DFT results

CsLi2Cl2I (P2_1/m, No. 11) was studied in DFT (PBEsol), where its theoretical band-gap energy equals 4.7 eV.
Within r2SCAN meta-GGA, orthorhombic BaSi2 (Pnma) (-3% uniaxial strain along [010], other dimensions held) is found to have a strain-induced change in total energy of 5.798 meV/atom and a uniaxial stress (tension positive) of -2.146 GPa.
Within LDA (VWN), Mg4Sc3Ag (Im-3m, No. 229) is found to have a mean density of states in a window of roughly ±0.4 eV centred on EF of 0.928 states/eV per atom.
Within r2SCAN+D3(BJ), MgZn3Se2STe (Pm, No. 6) is found to have an average high-frequency dielectric constant of 5.958 and a n∞ (orientational average) of 2.441.
Within HSE06 hybrid DFT, Li2Tl2STe2Se (C2, No. 5) is found to have a crystal density of 5.577 g/cm^3, an average nearest-neighbor distance of 2.576 Å, an a of 13.65 Å, a unit-cell parameter b of 6.308 Å, a length of lattice vector c of 6.065 Å and a conventional-cell β of 115.9 deg.
YSc2In3Te4S2 (C2, No. 5) was studied in r2SCAN meta-GGA, where its harmonic average of the effective mass of holes over crystal directions equals 0.342 m0 and its highest phonon frequency at q = 0 for the cell used in the calculation equals 275.9 cm^-1.
Na3ReO4 (I-42m) was studied in r2SCAN+D3(BJ), where its me* equals 2.82 m0.
Within PET-MAD-S 1.6 (machine-learned potential), SrBi2O6 (P-31m, No. 162) (ε_biax = +4.5% in the (10-10) plane) is found to have a strain-induced change in total energy of 24.20 meV/atom and an average in-plane stress (tensile positive) of 4.905 GPa.
Ti3VAl2C2 (P3m1, No. 156) was studied in r2SCAN+D3(BJ)-ATM+SOC, where its volume per atom equals 13 A^3/atom.
Within HSE06 hybrid DFT, Ag2CoSnS4 (I-42m, No. 121) (remark: not the ground state) is found to have a net magnetization of 0.4 μ_B/atom.
Ca2Mg4SSe5 (P-1, No. 2) was studied in PET-OMat-S+D3(BJ) (machine-learned potential), where its speed of sound (shear waves, polycrystal) equals 3.251 km s⁻¹ and its Debye temperature (elastic) equals 386.5 K.
Cd2MgTe3 (Imm2, No. 44) was studied in DFT (PBEsol) (remark: without LO-TO splitting), where its highest Γ-point phonon frequency equals 248 cm^-1.
Ca2HgZnTe4 (R3m) was studied in DFT (PBEsol) (remark: without LO-TO splitting), where its highest Γ-point phonon frequency equals 230 cm^-1.
NaCuAl2O4 (R-3m) (1 + 1 superlattice) was studied in GAM, where its me* equals 0.55 m0.
NbNi2Ag (P4/mmm, No. 123) was studied in DFT (PBEsol), where its elastic constant C13 equals 160.2 GPa, its elastic constant C33 equals 211.3 GPa, its elastic constant C44 equals 89.24 GPa, its Poisson's ratio (Voigt–Reuss–Hill average) equals 0.370, its longitudinal wave velocity of the polycrystalline aggregate equals 5.027 km s⁻¹ and its speed of sound (shear waves, polycrystal) equals 2.282 km s⁻¹.
SnPbGe2Si2 (P-1, No. 2) was studied in r2SCAN meta-GGA, where its theoretical band-gap energy equals 0.0 eV.